{"compound": "loss of one Cl atom from adsorbed MoCl2 to the Mo(110) surface, leaving MoCl* and Cl*, at a nitrogen precoverage of 7.1 atoms per nm²", "system": "supercell area of 1.12 nm²", "method": "harmonic transition-state theory on rev-vdW-DF2", "remark": "this method missed its lab check on clean surfaces' barriers; the layer rearranges into a higher form than its reference, and a lower one may exist; the saddle has no imaginary mode on a rigid slab", "log10 of the rate constant of the forward reaction in s⁻¹ at 200 °C": 12.4, "log10 of the rate constant of the forward reaction in s⁻¹ at 300 °C": 12.4, "log10 of the rate constant of the forward reaction in s⁻¹ at 400 °C": 12.4, "log10 of the site-normalized backward rate constant in s⁻¹ at unit coverages, 300 °C": 10.5}
{"compound": "CCHCCHCO(ads) → CHCCHC(ads) + CO(ads) on Ru(0001)", "method": "harmonic transition-state theory on RPBE//rev-vdW-DF2", "log10 of the rate constant of the forward reaction in s⁻¹ at 200 °C": 6.7, "log10 of the rate constant of the forward reaction in s⁻¹ at 300 °C": 8.0, "log10 of the rate constant of the forward reaction in s⁻¹ at 400 °C": 8.9, "log10 of the site-normalized backward rate constant in s⁻¹ at unit coverages, 300 °C": -0.2}
{"compound": "dissociation of adsorbed CH2CHCHCO into adsorbed CHCHCHCO and H on Rh(111)", "method": "harmonic transition-state theory on RPBE//rev-vdW-DF2", "log10 of the rate constant of the forward reaction in s⁻¹ at 200 °C": 6.9, "log10 of the rate constant of the forward reaction in s⁻¹ at 300 °C": 7.9, "log10 of the rate constant of the forward reaction in s⁻¹ at 400 °C": 8.7, "log10 of the site-normalized backward rate constant in s⁻¹ at unit coverages, 300 °C": 8.0, "base-10 logarithm of the reactive sticking coefficient at 300 °C": -0.1}